PET-OMat-S (machine-learned potential) run on nickel ruthenium silicide NiRu3Si8 (space group Pm-3m) finished: modulus of rigidity (Hill average) = 50.83 GPa, Young's modulus (Voigt–Reuss–Hill average) = 137.9 GPa, highest Γ-point phonon frequency of the simulation cell = 364.4 1/cm, mixing energy relative to NiSi2 and RuSi2 in the Fm-3m structure = -19.09 meV/atom
PET-OMat-S (machine-learned potential) run on ordered Ge0.5SiSn0.5C (space group P3m1) finished: modulus of rigidity (Hill average) = 65.24 GPa, Young's modulus (Voigt–Reuss–Hill average) = 163.4 GPa, C11 = 183.1 GPa, C12 = 56.50 GPa, C13 = 65.68 GPa, C33 = 264.7 GPa
LDA run on ordered Sn0.5Ge0.5S0.5Se0.5 (space group Pmn2_1) finished: modulus of rigidity (Hill average) = 25.09 GPa, Young's modulus (Voigt–Reuss–Hill average) = 62.38 GPa, isotropic Poisson ratio (VRH) = 0.243
PET-MAD-S 1.6 (machine-learned potential) run on La3Pt3In2Ga (space group Amm2) finished: modulus of rigidity (Hill average) = 35.23 GPa, Young's modulus (Voigt–Reuss–Hill average) = 92.52 GPa, highest Γ-point phonon frequency of the simulation cell = 157.8 1/cm, mixing energy relative to LaPtIn and LaPtGa in the P-62m structure = -3.472 meV/atom, isotropic Poisson ratio (VRH) = 0.313, polycrystalline P-wave velocity = 3.539 km s⁻¹
MACE-MPA-0 (machine-learned potential) run on CsZnBAs2O8 (space group P-1) finished: modulus of rigidity (Hill average) = 13.99 GPa, Young's modulus (Voigt–Reuss–Hill average) = 35.16 GPa, highest Γ-point phonon frequency of the simulation cell = 996.6 1/cm, isotropic Poisson ratio (VRH) = 0.257, polycrystalline P-wave velocity = 3.369 km s⁻¹, polycrystalline shear wave velocity = 1.928 km s⁻¹
Stillinger-Weber (force field) run on ordered Hg0.5Zn0.5Se0.5S0.5 (space group P3m1) finished: modulus of rigidity (Hill average) = 25.44 GPa, Young's modulus (Voigt–Reuss–Hill average) = 67.89 GPa, C11 = 98.91 GPa, C12 = 52.60 GPa, C13 = 49.21 GPa, C33 = 116.7 GPa
PBEsol run on Cd2HgSeTe2 (space group P3m1) (remark: doubtful) finished: modulus of rigidity (Hill average) = 13.13 GPa, Young's modulus (Voigt–Reuss–Hill average) = 35.86 GPa, C11 = 65.50 GPa, C12 = 37.58 GPa, C13 = 30.53 GPa, C33 = 71.12 GPa
PET-MAD-S 1.6 (machine-learned potential) run on ordered In0.4Al0.4Ga0.2As (space group C2) finished: modulus of rigidity (Hill average) = 33.87 GPa, Young's modulus (Voigt–Reuss–Hill average) = 86.07 GPa, highest Γ-point phonon frequency of the simulation cell = 344.6 1/cm, mixing energy relative to In2Ga3As5 and In2Al3As5 in the C2 structure = 0.772 meV/atom
PET-MAD-S 1.6 (machine-learned potential) run on zirconium monotelluride (space group P-6m2) finished: modulus of rigidity (Hill average) = 56.12 GPa, Young's modulus (Voigt–Reuss–Hill average) = 139.7 GPa, C11 = 132.6 GPa, C12 = 53.66 GPa, C13 = 68.75 GPa, C33 = 190.6 GPa
PET-OMat-S (machine-learned potential) run on sodium manganese tantalum oxide Na2MnTa3O8 (space group R3m) finished: modulus of rigidity (Hill average) = 33.18 GPa, Young's modulus (Voigt–Reuss–Hill average) = 90.71 GPa, C11 = 174.1 GPa, C12 = 118.2 GPa, C13 = 67.21 GPa, C33 = 176.6 GPa
PET-OMAD-S (machine-learned potential) run on WSiC2 (space group R3m) finished: modulus of rigidity (Hill average) = 82.80 GPa, Young's modulus (Voigt–Reuss–Hill average) = 221.7 GPa, C11 = 354.7 GPa, C12 = 144.6 GPa, C13 = 157.0 GPa, C33 = 450.9 GPa
PET-OMAD-S (machine-learned potential) run on AgCuIn4 (space group I422) finished: modulus of rigidity (Hill average) = 16.68 GPa, Young's modulus (Voigt–Reuss–Hill average) = 46.15 GPa, C11 = 92.01 GPa, C12 = 49.97 GPa, C13 = 53.87 GPa, C33 = 92.02 GPa
MACE-MPA-0+D3(BJ) (machine-learned potential) run on ordered Na0.75Li0.25NbO3 (space group C2) finished: modulus of rigidity (Hill average) = 24.33 GPa, Young's modulus (Voigt–Reuss–Hill average) = 65.41 GPa, highest Γ-point phonon frequency of the simulation cell = 773.6 1/cm, isotropic Poisson ratio (VRH) = 0.344, polycrystalline P-wave velocity = 5.134 km s⁻¹, polycrystalline shear wave velocity = 2.501 km s⁻¹
SevenNet-l3i5 (machine-learned potential) run on Si6SnGe5 (space group P31m) finished: modulus of rigidity (Hill average) = 32.88 GPa, Young's modulus (Voigt–Reuss–Hill average) = 84.02 GPa, highest Γ-point phonon frequency of the simulation cell = 347.5 1/cm, mixing energy relative to SiSn and SiGe in the P63mc structure = 26.27 meV/atom, isotropic Poisson ratio (VRH) = 0.278, empirically estimated Vickers hardness = 4.964 GPa
PET-OMAD-S (machine-learned potential) run on ordered Cd0.4Hg0.2Zn0.4Se0.2S0.8 (space group Cm) finished: modulus of rigidity (Hill average) = 21.47 GPa, Young's modulus (Voigt–Reuss–Hill average) = 57.84 GPa, highest Γ-point phonon frequency of the simulation cell = 311.6 1/cm, mixing energy relative to Cd2HgZn2S5 and Cd2HgZn2Se5 in the Cm structure = 5.263 meV/atom
PET-OMAD-S (machine-learned potential) run on Hg2AlIn3Se8 (space group C2) finished: modulus of rigidity (Hill average) = 16.19 GPa, Young's modulus (Voigt–Reuss–Hill average) = 41.24 GPa, highest Γ-point phonon frequency of the simulation cell = 356.9 1/cm, mixing energy relative to HgIn2Se4 and HgAl2Se4 in the I-4 structure = 2.276 meV/atom
PET-OMat-S (machine-learned potential) run on WGeSi (space group Cmcm) finished: modulus of rigidity (Hill average) = 137.0 GPa, Young's modulus (Voigt–Reuss–Hill average) = 330.8 GPa
PBEsol run on indium gallium sulfide InGaS3 (space group R32) finished: modulus of rigidity (Hill average) = 29.05 GPa, Young's modulus (Voigt–Reuss–Hill average) = 78.64 GPa, C11 = 142.2 GPa, C12 = 81.13 GPa
SevenNet-l3i5 (machine-learned potential) run on ordered Mg0.5Zn0.5GeO3 (space group R3) finished: modulus of rigidity (Hill average) = 70.55 GPa, Young's modulus (Voigt–Reuss–Hill average) = 184.7 GPa, C11 = 316.4 GPa, C12 = 133.6 GPa, C13 = 78.58 GPa, C33 = 254.6 GPa
EAM (force field) run on Fe-Cu-Pt-Ni compound Fe4Cu2PtNi (space group Amm2) finished: modulus of rigidity (Hill average) = 41.54 GPa, Young's modulus (Voigt–Reuss–Hill average) = 113.3 GPa, highest Γ-point phonon frequency of the simulation cell = 277.1 1/cm, mixing energy relative to Fe6PtNi and Cu6PtNi in the P-6m2 structure = 4.937 meV/atom, isotropic Poisson ratio (VRH) = 0.364, polycrystalline P-wave velocity = 4.254 km s⁻¹
MACE-MPA-0 (machine-learned potential) run on Sn2SiGe3 (space group P3m1) finished: modulus of rigidity (Hill average) = 22.78 GPa, Young's modulus (Voigt–Reuss–Hill average) = 60.43 GPa, C11 = 91.97 GPa, C12 = 44.42 GPa, C13 = 38.07 GPa, C33 = 96.62 GPa
SevenNet-0 (machine-learned potential) run on ordered NiGe0.5Si0.5 (space group Pmn2_1) finished: modulus of rigidity (Hill average) = 31.18 GPa, Young's modulus (Voigt–Reuss–Hill average) = 87.42 GPa
PET-OMat-S (machine-learned potential) run on LaPdPt4 (space group Cmmm) finished: modulus of rigidity (Hill average) = 66.62 GPa, Young's modulus (Voigt–Reuss–Hill average) = 175.8 GPa, highest Γ-point phonon frequency of the simulation cell = 234.5 1/cm, mixing energy relative to LaPd5 and LaPt5 in the P6/mmm structure = 6.100 meV/atom, isotropic Poisson ratio (VRH) = 0.320, polycrystalline P-wave velocity = 4.094 km s⁻¹
PBEsol run on Al2PSb (space group P3m1) finished: modulus of rigidity (Hill average) = 33.94 GPa, Young's modulus (Voigt–Reuss–Hill average) = 86.82 GPa, C11 = 114.8 GPa, C12 = 44.09 GPa, C13 = 33.81 GPa, C33 = 136.7 GPa